compound, system, method, remark, result
"In-Ga-Zn oxide (amorphous, 4:1:1 metal atomic ratio)", "O atom (bonded to 2 In and 1 Ga at 1.87 to 2.12 Å), defect-free quenched configuration #3", DFT (r2SCAN), such values missed their lab check; a learned potential made the glass, C_Q (e²qQ/h) of ¹⁷O 5.40 MHz; quadrupolar asymmetry parameter η_Q 0.44
gaseous Sn(tBu)(NMe2)3, name: (tert-butyl)tris(dimethylamido)tin, ωB97M-V without VV10//ωB97X-D3(BJ), -, permanent dipole moment 1.31 D
gaseous GeOF2, name: difluorooxogermanium, PBE0-D3(BJ)//ωB97X-D3(BJ), -, vertical ionisation energy (VIE) 11.80 eV
amorphous Si₃N₄ with surface densities of 4.3 NH₂ and 4.3 NH per nm², "reaction NH2* + Si(OH)(OtBu)3 → C12H27O4Si* + NH3 (Si(OH)(OtBu)3 = tris(tert-butoxy)(hydroxy)silane), 10 Pa gas pressure, 1.16 nm² cell", transition-state theory on rev-vdW-DF2//r2SCAN+rVV10, this method missed its lab check on sticking probabilities; a lower path may exist; crowded by its periodic images; its edge-sharing tetrahedra may be unusually reactive; one patch of a glass that a learned potential made; the slab has a lower form; with estimated vibrations, "log10 of the net turnover frequency in s⁻¹ at 150 °C, neglecting competing reactions -3.6; log10 of the net turnover frequency in s⁻¹ at 250 °C, neglecting competing reactions -3.8; log10 of the net turnover frequency in s⁻¹ at 350 °C, neglecting competing reactions -3.9; log10 of the net turnover frequency in s⁻¹ at 450 °C, neglecting competing reactions -4.0"
extra indium atom in porous organosilicate glass (SiCOH) with a 2:3 methyl-to-Si ratio, mean of per-cell minimum-energy sites, PBEsol on r2SCAN geometries, not checked against measurements; the glass is a bond-switching model, trap level E_t − E_v (1+/0) 4.06 eV
methylated amorphous SiO₂ with 2.8 × 10¹⁴ Si-CH₃/cm² and 1.4 × 10¹⁴ OH/cm² (SiOCH model), "reaction C3H9Si* + NH3 → C3H11NSi + H* at a full inhibitor layer of (dimethylamino)trimethylsilane (bound by SiMe3(NMe2) + H* → SiC3H9* + C2H7N; 0.7 per nm²), 1.45 nm² supercell", r2SCAN+rVV10, one patch of a glass that a learned potential made; the slab may have a lower form, Bader charge of the reacting O atom at the transition state -1.61 e; Bader charge of the reacting Si atom at the transition state 2.99 e; Bader charge of the reacting N atom at the transition state -1.34 e; Bader charge of the reacting H atom at the transition state 0.50 e
"biaxially strained H-covered Si(001)-(2×1), ε = −1.5%", "reaction SiH2(g) + H* → SiH3* (insertion in a surface bond) at a surface Si atom, 2.29 nm² surface cell", HSE06-D3(BJ)//r2SCAN+rVV10, not checked against measurements; a structure isn't fully relaxed, reaction energy from separated reactants to product -3.04 eV
single Ru atom adsorbed on Cu(111), no chemical reaction with the support, r2SCAN+rVV10, this method missed its lab check, E_bind vs. free atom (> 0 if bound) 3.45 eV
adlayer of dmap on Ni/Si-terminated NiSi(111), "1.54 nm² cell, dmap: 1-dimethylamino-2-propoxide", rev-vdW-DF2, "not checked against measurements; a forced packing, past saturation", "average formation energy per adsorbate at a coverage of 4.5 nm⁻², relative to gas-phase CH₄, H₂O, NH₃ and H₂ 3.69 eV"
adlayer of Cp on Ni-terminated δ-Ni2Si(100) (axes b < a < c), surface cell area 1.57 nm², r2SCAN+rVV10//rev-vdW-DF2, "not checked against measurements; at best metastable in rev-vdW-DF2; a forced packing, past saturation", "average formation energy per adsorbate at a coverage of 5.1 nm⁻², relative to gas-phase CH₄ and H₂ 6.51 eV"
AlMe2Cl adsorbed on bare Ru(0001), "coverage 0.99 per nm², reacted: split into AlCH3 (on Ru), CH3 (on Ru) and Cl (on Ru), 1 Al-C and 1 Al-Cl bonds opened", rev-vdW-DF2, "the same calculation in r2SCAN+rVV10 missed its lab check; counts from the monomer, though the vapour can be largely dimers; other products may be lower", reactive adsorption energy E_ads vs. gas-phase adsorbate (more negative = stronger binding) -2.90 eV
chlorine interstitial in low-density a-InGaZnO₄ with a density of 5.24 g cm⁻³, "site where it sits as a chloride ion in charge state -1, Cl bonded to Zn at 2.41 Å and In at 2.63 Å, E_F at the CBM, relative to ½Cl₂", DD-PBE0, a learned potential made the glass; not checked against measurements; one site in one model, formation energy in charge state -1 -1.77 eV